{"formula": "cubic YPdAs", "sg": "F4̄3m", "xc": "rSCAN", "calculated bandgap energy [eV]": 0.6}
{"formula": "ScZrRuFe", "sg": "F-43m", "xc": "DFT-r2SCAN", "calculated bandgap energy [eV]": 0.0}
{"formula": "rhombohedral Ta₂V₃Fe", "sg": "R3̄m", "xc": "DFT-HSE06", "calculated bandgap energy [eV]": 0.0}
{"formula": "cubic LaN", "sg": "F4̄3m", "xc": "DFT-HSE06", "calculated bandgap energy [eV]": 2.2}
{"formula": "rhombohedral BaCaSbBr", "sg": "R3̄m", "xc": "M11-L", "calculated bandgap energy [eV]": 2.2}
{"formula": "rhombohedral SrAg₆F₈", "sg": "R3̄", "xc": "RS-DDH", "calculated bandgap energy [eV]": 3.3}
{"formula": "ZrTa2C", "sg": "P63/mmc", "xc": "DFT-HSE06", "calculated bandgap energy [eV]": 0.0}
{"formula": "tetragonal HfTiNbN₃", "sg": "I4mm", "case": "at 4.5 GPa", "xc": "DFT-HSE06", "calculated bandgap energy [eV]": 0.0}